gamma-Sr3WO6 by r²SCAN -> calculated density 6.29 g/cm3, E_compound − E_competing phases -32 meV per atom, crystal binding energy relative to isolated atoms 6.03 eV per atom
TlLaMg2O5 (No. 63) by r²SCAN -> calculated density 6.94 g/cm3, crystal binding energy relative to isolated atoms 5.09 eV per atom
Ta2VPN (No. 63) by r²SCAN -> calculated density 11.78 g/cm3, crystal binding energy relative to isolated atoms 6.72 eV per atom, electronic DOS g(E_F) 0.576 per eV per atom
AuSb2 (Pa-3) by r²SCAN -> calculated density 9.58 g/cm3, E_compound − E_competing phases -48 meV per atom, crystal binding energy relative to isolated atoms 2.90 eV per atom, electronic DOS g(E_F) 0.42 per eV per atom [observed: density 9.91 g/cm³ (aurostibite, calculated from X-ray cell)]